| Compound | System | Method | Remark | Result |
|---|---|---|---|---|
| wurtzite Al0.67Sc0.33N co-doped with Si on 8.33% of cation sites and C on 8.33% of anion sites | stress-free, one quasi-random Al28Sc16Si4C4N44 cell | DFT-LDA | - | static dielectric constant in the c-plane, strain-clamped 10.38; c-axis static dielectric constant, strain-clamped 15.61 |
| the reaction Al(CH3)2* + RuCl4* → Al(CH3)2Cl* + RuCl3* on Al-terminated RuAl(100) | - | harmonic transition-state theory on r²SCAN+rVV10//rev-vdW-DF2 | the same calculation in rev-vdW-DF2 missed its lab check on barriers | log10(k_f/s⁻¹) at 200 °C, per site at unit coverages 9.9; log10(k_f/s⁻¹) at 300 °C, per site at unit coverages 10.3; log10(k_f/s⁻¹) at 400 °C, per site at unit coverages 10.7 |